First-principles data

[r2SCAN] In-Ga-O in the amorphous phase (In:Ga at. ratio 1:1), 12 non-hydroxyl O atoms (those within 4 Å of the defect) at interstitial H (charge -1; as a hydroxyl; nearest metals Ga at 2.4 Å, Ga at 2.4 Å, Ga at 2.6 Å, In at 2.9 Å and In at 3.1 Å) (remark: not checked against measurements; a learned potential made the glass; it may ionize in a larger cell; metals trap two of the electrons, and in HSE06 such forms are almost never as stable as charge +1; includes a lasting rearrangement of the glass; without the cell's charged background, about 0.2 eV higher per unit of positive charge): mean initial-state O 1s binding-energy shift (relative to the same atoms without the defect) = -0.01 eV
[rev-vdW-DF2] saddle point for B migration into the Ta(110) surface, 1.6 B atoms/nm², between its most stable site on the surface and that up to 2.15 Å deep: vibrational frequency of B in the fixed host (lower of two modes across the path) = 591 cm⁻¹, vibrational frequency of B in the fixed host (higher of two modes across the path) = 648 cm⁻¹
[r2SCAN + T-matrix and Boltzmann transport] zinc-blende Ge0.5Si0.5 (F-43m), tungsten at an interstitial site, ordered model, neutral, 1e20 defects/cm³ (remark: this method missed its lab check; the real, disordered material conducts heat much less well): lattice thermal conductivity at 300 K (free paths limited by boundaries to 20 nm) = 6.33 W/(m K), lattice thermal conductivity at 300 K (free paths limited by boundaries to 100 nm) = 11.0 W/(m K), lattice thermal conductivity at 300 K (free paths limited by boundaries to 1000 nm) = 18.0 W/(m K)
[r2SCAN-D4//ωB97X-D3(BJ)] gaseous NiO2, name: nickel dioxide (remark: not checked against measurements; the double hybrid and the other functionals disagree; a ground state's spin is unsure): anion vertical detachment energy = 3.19 eV
[r2SCAN on HSE06 geometries] rutile TiO2, copper replacing titanium, charge +2, spin 5/2, about C1 symmetry, nucleus: O with 3 Ti at 1.91 to 2.03 Å, 3.51 Å from the atom with the most spin, mean of 2 alike (remark: a lower, rearranged state exists; in a test radical the isotropic part was over 25% off the all-electron value): isotropic ¹⁷O hyperfine coupling a = -1.36 MHz, axial ¹⁷O hyperfine coupling b (A∥ = a + 2b) = -1.18 MHz
[r2SCAN+rVV10] wurtzite GaN with Mg on 4.17% of the cation sites and Ta on 2.08% of the cation sites, stress-free, one quasi-random Ga45Mg2TaN48 cell, single domain (remark: not checked against measurements): piezoelectric constant e33 = 0.86 C/m², piezoelectric constant e31 = -0.44 C/m², piezoelectric constant e15 = -0.30 C/m², piezoelectric constant e31,f of a clamped film = -0.67 C/m²
[rev-vdW-DF2] CH3C(O)CHC(CH2)O(ads) on IrSi(011) (b < a < c setting) with outermost Si layer: net Bader charge on the adsorbate = -2.16 e, work function change on adsorption (one adsorbate per 1.57 nm²) = -0.09 eV, highest harmonic wavenumber of the adsorbate = 3053 cm-1
[r2SCAN+rVV10] P21/c monoclinic phase of Hf0.5Zr0.5O2 with La dopants at 18.8% of cation sites and charge-neutralizing O vacancies at 4.69% of sites, stress-free, one quasi-random Hf13Zr13La6O61 cell: density = 7.520 g/cm³, effective polar phonon frequency = 303 cm-1
[PBEsol] (33-61) symmetric tilt boundary about the [1-100] axis in hexagonal close-packed Ru (remark: the same calculation in r2SCAN missed its lab check; may depend on the cell's size): grain boundary energy = 1.784 J/m²
[ωB97M(2)//PBE0-D3(BJ)] gas-phase reaction TeH(NMe2) → TeH2 + MeN=CH2 (remark: not checked against measurements): reaction enthalpy at 298 K = 43.4 kJ/mol
[ωB97M-V/SMD//B3LYP-D4 with 12 explicit outer waters] complexation reaction [Sb(OH)3] + C3H4O4 → [Sb(C3H2O4)(OH)(H2O)2] in water, ligand, in any protonation state: malonate (remark: not checked against measurements, and ωB97M-V/SMD's mean absolute error on binding constants is 1.8 log units): log10 of the equilibrium constant at 25 °C = 3.0, standard Gibbs energy of reaction at 25 °C = -17.2 kJ/mol
[B2GP-PLYP-D3(BJ)//ωB97X-D3(BJ)] gaseous RuO3F2, name: difluorotrioxoruthenium (remark: not checked against measurements; spin-contaminated): adiabatic ionization energy (the cation is rearranged) = 10.17 eV, vertical electron affinity = 4.13 eV